With rVV10, we obtain for MoSTe (space group P3m1) (-2% biaxial strain in the (0001) plane) an out-of-plane strain ε_⊥ for the (0001) orientation of 1.137 %.
With PBE, we obtain for ordered Ta0.5Nb0.5MoCo6 (space group P-6m2) (-0.5% biaxial strain in the (0001) plane) an out-of-plane strain ε_⊥ for the (0001) orientation of 0.305 %.
Calculations on w-BN (space group P63mc) (+3% biaxial strain in the (0001) plane) with PBE yield an out-of-plane strain ε_⊥ for the (0001) orientation of -0.313 %.
With PBEsol, we obtain for ordered Si0.5Sn0.5 (space group R3m) (-2% biaxial strain in the (0001) plane) an out-of-plane strain ε_⊥ for the (0001) orientation of 0.935 %.
With r2SCAN, we obtain for delta3-MoN (-0.75% biaxial strain in the (0001) plane) an out-of-plane strain ε_⊥ for the (0001) orientation of 0.451 %.
With r2SCAN, we obtain for ordered In1.5Al1.5N2As (space group P3m1) (+0.75% biaxial strain in the (0001) plane) an out-of-plane strain ε_⊥ for the (0001) orientation of -0.463 %.
Calculations on In2CTe (space group R3m) (+1% biaxial strain in the (0001) plane) with PBEsol yield an out-of-plane strain ε_⊥ for the (0001) orientation of -0.481 %.
Calculations on InGaO3 (space group R-3) (+1% biaxial strain in the (0001) plane) with PBE yield an out-of-plane strain ε_⊥ for the (0001) orientation of -0.805 %.
Calculations on ZnSiN2 (space group R3m) (-1.6% biaxial strain in the (0001) plane) with PBEsol yield an out-of-plane strain ε_⊥ for the (0001) orientation of 0.838 %.
Calculations on ordered CuIn0.5Ga0.5O2 (space group P-3m1) (-1.2% biaxial strain in the (0001) plane) with PBEsol yield an out-of-plane strain ε_⊥ for the (0001) orientation of 0.645 %.
Calculations on Cs2ZnSeSO6 (space group R-3m) (+1% biaxial strain in the (0001) plane) with PBEsol yield an out-of-plane strain ε_⊥ for the (0001) orientation of -1.126 %.
With PBEsol, we obtain for CoZnAsBr (space group R3m) (+1.2% biaxial strain in the (0001) plane) an out-of-plane strain ε_⊥ for the (0001) orientation of -0.774 %.
Calculations on CoAg (space group P3m1) (-0.5% biaxial strain in the (0001) plane) with PBEsol yield an out-of-plane strain ε_⊥ for the (0001) orientation of 0.406 %.
Calculations on Mo3InSe3 (space group P63/m) (-2% biaxial strain in the (0001) plane) with PBEsol yield an out-of-plane strain ε_⊥ for the (0001) orientation of 0.494 %.
Calculations on wurtzite InN (+3% biaxial strain in the (0001) plane) with PBEsol yield an out-of-plane strain ε_⊥ for the (0001) orientation of -2.501 %.
With PBEsol, we obtain for Co2Cu3 (space group R-3m) (-3% biaxial strain in the (0001) plane) an out-of-plane strain ε_⊥ for the (0001) orientation of 1.926 %.
With PBE, we obtain for wurtzite CdTe (+2% biaxial strain in the (0001) plane) an out-of-plane strain ε_⊥ for the (0001) orientation of -1.403 %.
Calculations on Cu2ZnSnO4 (space group P-3m1) (+2.25% biaxial strain in the (0001) plane) with PBEsol yield an out-of-plane strain ε_⊥ for the (0001) orientation of -1.534 %.
Calculations on Mg5In (space group P-62m) (+1.6% biaxial strain in the (0001) plane) with PBE yield an out-of-plane strain ε_⊥ for the (0001) orientation of -1.307 %.
Calculations on NiAs-type NiTe (space group P63/mmc) (-0.5% biaxial strain in the (0001) plane) with PBEsol yield an out-of-plane strain ε_⊥ for the (0001) orientation of 0.474 %.
Calculations on ordered MoS1.25Se0.75 (space group P3m1) (-1.2% biaxial strain in the (0001) plane) with PBE+D3(BJ) yield an out-of-plane strain ε_⊥ for the (0001) orientation of 0.451 %.
With PBE, we obtain for breithauptite (NiSb) (space group P63/mmc) (+0.75% biaxial strain in the (0001) plane) an out-of-plane strain ε_⊥ for the (0001) orientation of -0.635 %.
With PBE+D3(BJ), we obtain for MoSSe (space group P3m1) (+1.5% biaxial strain in the (0001) plane) an out-of-plane strain ε_⊥ for the (0001) orientation of -0.547 %.
With r2SCAN, we obtain for beta-Sn3N4 (space group P63/m) (-3% biaxial strain in the (0001) plane) an out-of-plane strain ε_⊥ for the (0001) orientation of 1.914 %.